First-principles data

PbCaF4 (R-3m, no. 166)
functional: DFT-PBEsol
lowest optical phonon at the zone centre (negative if imaginary): 86.22 cm⁻¹
mean electronic relative permittivity: 2.895
long-wavelength refractive index (mean over directions): 1.701
birefringence (extraordinary less ordinary index): -0.006